Calculated properties

trigonal Mo1 Se1 Te1 (P-3m1), (0001)-plane biaxial strain: -1.2%; DFT-r2SCAN; calculated E_g^dir 1.433 eV
Ge1 Te1, isolated sheet; HSE03; calculated E_g^dir 0.901 eV
tetragonal Cd1 S4 Sc2 (I-4), lattice fixed to that of CdAl2S4; WC; hole effective mass (harmonic mean over directions) 2.042 mₑ
Bi3Sb3SeS2Te6, sheet, +1.6% biaxial strain in its plane; DFT (LDA) (remark: doubtful); ionization potential (IP) 5.3 eV
tetragonal Cd2 Mg1 O6 W1 (I4/m); DFT-r2SCAN (remark: without LO-TO splitting); highest Γ-point phonon frequency 874 1/cm
orthorhombic Pd3 Pt1 Si4 (Amm2); DFT-r2SCAN (remark: doubtful: it includes the strain energy of another functional's geometry); E_form -0.5 eV per atom
monoclinic Ga2 In1 N3 (Cm), under biaxial strain of -3% in the (001) plane, other dimensions fixed; GFN1-xTB (tight binding); E_strained − E_unstrained 17.70 meV atom⁻¹; mean in-plane stress (negative in compression) -7.122 GPa
cubic Ru (Fm-3m); WC+SOC; D(E) averaged from about 0.2 eV below to about 0.2 eV above E_F 1.046 states/eV per atom; mean Fermi velocity ⟨v_F⟩ 6.884 10⁵ m/s
Si5CGe4 (I-4m2), +2% biaxial strain in the (001) plane, other dimensions held; DFT-PBE; E_strained − E_unstrained 9.153 meV atom⁻¹; mean in-plane stress (negative in compression) 3.716 GPa
hexagonal Cs1 S3 Ta1 (P63mc), under biaxial strain of +2% in the (0001) plane, other dimensions fixed; DFT-PBEsol; E_strained − E_unstrained 2.520 meV atom⁻¹; mean in-plane stress (negative in compression) 0.695 GPa
tetragonal O2 S1 Sr1 Zr1 (P4/mmm); DFT-PBEsol; E_form -2.8 eV per atom
orthorhombic Al1 B3 N4 (Imm2), pressurized to 4 GPa; PBEsol+D3(BJ) (remark: doubtful); hole effective mass (harmonic mean over directions) 1.118 mₑ
CdHgSbCl (P3m1); AM05; E_form -0.2 eV per atom
rhombohedral Al5 Ni2 (R-3m), under biaxial strain of +1.6% in the (0001) plane, other dimensions fixed; DFT-PBEsol; D(E) averaged from about 0.2 eV below to about 0.2 eV above E_F 0.405 states/eV per atom; E_strained − E_unstrained 5.981 meV atom⁻¹; mean in-plane stress (negative in compression) 3.782 GPa
CdZn2Te3 (Cm), Cm order with 39% unlike pairs; DFT-PBE; atomic volume 32 Å³ per atom
thortveitite-type Ca2As2O7 (C2/m); MACE-MPA-0 (machine-learned potential); atomic volume 15 Å³ per atom
orthorhombic Mo2 Ta1 (Fmmm); DFT-PBE; E_form -0.1 eV per atom
alumotantite (AlTaO4); DFT-PBE; effective mass of electrons 0.91 mₑ
monoclinic Cr2 K1 Na1 Se4 (C2/m), spins antiparallel between neighbouring (001) planes; DFT-PBEsol; atomic volume 21 Å³ per atom
monoclinic As3 In8 N5 (Pm); DFT-PBE; atomic volume 20 Å³ per atom
BeBrCl (Ima2), +2% uniaxial strain along [001]; DFT (LDA) (remark: doubtful); hole effective mass (harmonic mean over directions) 4.029 mₑ
tetragonal As1 Ga2 N1 (P-4m2), +2.25% shear, axes [100] and [001]; DFT-PBEsol; mean nearest-neighbour distance 2.129 Å; minimum first-shell distance around As 2.357 Å; maximum first-shell As–neighbour separation r_max 2.379 Å
MoNi2 (I4/mmm); DFT (LDA); D(E) averaged from about 0.2 eV below to about 0.2 eV above E_F 0.793 states/eV per atom; mean Fermi velocity ⟨v_F⟩ 1.806 10⁵ m/s
orthorhombic O6 Si2 Ti1 (C222), P2 ordered phase, 33% dissimilar pairs; MACE-MPA-0 (machine-learned potential); E_form -3.0 eV per atom